Crystal	Space group	Method	Result	experiment
CaB2C6	Amm2	r2SCAN+rVV10	density 2.17 g/cm³; energy above competing phases 48 meV/atom; cohesive energy 6.98 eV/atom	-
layered perovskite Ca3Ti2O7	-	DFT-PBEsol	density 3.86 g/cm³; energy above competing phases 8 meV/atom	density = 3.75 g/cm³ (annealed at 1200 C)
MgSnP2	I-42d	DFT-r2SCAN	density 3.41 g/cm³; energy above competing phases -9 meV/atom; cohesive energy 3.35 eV/atom	-
Er5NiS4	I4/m	DFT-r2SCAN	density 8.27 g/cm³; energy above competing phases 29 meV/atom; states at Fermi level 0.58 per eV per atom	-